[HSE06 ΔSCF on r2SCAN+rVV10 geometries] hydroxylated monoclinic HfO2(-111) surface (2.3 terminal OH/nm², 2.3 bridging OH/nm²), Hf atom (in HfI3; bonded to 3 I, and to 3 O of the surface) of reacted HfI4 (split into HfI3 (on Hf and O) and I (on Hf)), coverage 0.76 per nm² (remark: not checked against measurements; other products may be lower; less sure for a transition metal in a compound): Hf 4f7/2 binding energy shift relative to Hf bonded to 4 I in gas-phase HfI4 = -1.41 eV